DFT results

LDA run on Au2Ag5 (I4/mmm) finished: electronic density of states near the Fermi level (within about 0.2 eV) = 0.290 states/eV per atom
r2SCAN run on HgPt4Sc5 (P4/mmm) finished: electronic density of states near the Fermi level (within about 0.2 eV) = 0.553 states/eV per atom
PBEsol run on CuPd2Ta (P4/mmm) finished: electronic density of states near the Fermi level (within about 0.2 eV) = 0.575 states/eV per atom, average band velocity magnitude at EF = 4.674 10⁵ m/s
PBEsol run on SnSc5ZrMg (Amm2) finished: electronic density of states near the Fermi level (within about 0.2 eV) = 1.637 states/eV per atom
PBEsol run on InBPAs (R3m) finished: electronic density of states near the Fermi level (within about 0.2 eV) = 0.297 states/eV per atom, average band velocity magnitude at EF = 7.339 10⁵ m/s
rev-vdW-DF2 run on Bi2Al2Se5 (P-3m1), constrained to the In2Bi2Se5 lattice finished: electronic density of states near the Fermi level (within about 0.2 eV) = 0.289 states/eV per atom
r2SCAN+SOC run on Ta2Se3 (P21/m), (100) in-plane biaxial strain of -1.5% finished: electronic density of states near the Fermi level (within about 0.2 eV) = 0.352 states/eV per atom
PBEsol run on GaIn4AsSb4 (R3m), +0.5% uniaxial strain along [0001] finished: electronic density of states near the Fermi level (within about 0.2 eV) = 0.079 states/eV per atom, E(ε) − E(0) = 0.178 meV atom⁻¹, applied uniaxial stress (σ > 0 for tension) = 0.364 GPa